Simulation summary

| formula | system | functional | remark | Co solute magnetic moment [Bohr magnetons] |
|---|---|---|---|---|
| cobalt incorporated on aluminum sites at the Σ9 symmetric tilt GB (plane (221), rotation axis [1-10]) in CsCl-type NiAl | 4.06 at/nm² of solute | LDA | a lower structure may exist | 1.03 |